{"formula": "gas-phase dissociative electron attachment e⁻ + GaH2(OiPr) → GaH2⁻ + OiPr", "xc": "CCSD(T)//ωB97X-D3(BJ)", "remark": "not checked against measurements", "thermochemical threshold energy at 0 K [eV]": 3.04}